DFT results

α-cristobalite SiO2(101) with 4.9 single silanols per nm², band of the O-C stretch of CH3 bonded to O (mixed with the skeletal bend at Si bonded to C and three O; 2 modes per cell) at the reacting site after the step O-H* + Si(nPr)(OMe)3 → O-Si(nPr)(OMe)2* + MeOH, 1.6 nm² cell | rev-vdW-DF2 (remark: the product may have lower forms) | mean bond distance of the stretching bonds 1.440 Å
dimerized Si(100) slab (2×1 reconstruction, one terminal H per dimer atom), band of the symmetric C-H stretch of CH3 bonded to C (one mode per cell) at the reacting site after the step Si-H* + Si(nPr)(OMe)3 → Si-Si(nPr)(OMe)2* + MeOH, 1.2 nm² cell | PBEsol (remark: the product may have lower forms) | mean bond distance of the stretching bonds 1.104 Å
β-Si3N4(0001) with 6.0 F and 6.0 NH per nm², band of the Si-F stretch of F bonded to Si (mixed with the motion of the slab's own bonds; 9 modes per cell), 1.5 nm² cell | r²SCAN+rVV10 | mean bond distance of the stretching bonds 1.596 Å | bond-parallel Cartesian force constant k<sub>∥</sub> between the two bonded atoms 28.2 eV/Å² | proportion of the band due to the named motion 75 %
Ge(100)-2×1 saturated with one OH and one H per dimer (OH groups aligned on one side of the row), band of the Hf-N stretch of N bonded to two C and Hf (mixed with the rock of CH3 bonded to C; rock of CH3 bonded to N; the highest in wavenumber of 3 such; one mode per cell) at the reacting site after the step O-H* + Hf(NEtMe)4 → O-Hf(NEtMe)3* + HNEtMe, 1.3 nm² cell | rev-vdW-DF2 (remark: the product may have lower forms) | mean bond distance of the stretching bonds 2.022 Å